DFT results

r2SCAN predicts that SrAlGeH (P3m1) (element: H) has a mean binding energy of the H of 0.78 eV per atom, a swelling with the H, against the emptied crystal of 1.7 %, an energy above rivals with all the H removed of -2 meV per atom, a size of the swelling with its H of 1.7 % and a mean binding energy of H of 0.78 eV.
PBE predicts that LaNiGeH (Cc) (element: H) has a mean binding energy of the H of 0.37 eV per atom, a swelling with the H, against the emptied crystal of 2.8 %, an energy above rivals with all the H removed of -40 meV per atom, a size of the swelling with its H of 2.8 % and a mean binding energy of H of 0.37 eV.
r2SCAN gives vanadium palladium hydride (V2PdH2) (I4/mmm) (element: H) a mean binding energy of the H of 0.38 eV per atom, a swelling with the H, against the emptied crystal of 8.3 %, an energy above rivals with all the H removed of 37 meV per atom, a size of the swelling with its H of 8.3 % and a mean binding energy of H of 0.38 eV.
r2SCAN predicts that magnesium nickel hydride (MgNi3H) (Pm-3m) (element: H) has a mean binding energy of the H of 0.43 eV per atom, a swelling with the H, against the emptied crystal of 3.6 %, an energy above rivals with all the H removed of 98 meV per atom, a size of the swelling with its H of 3.6 % and a mean binding energy of H of 0.43 eV.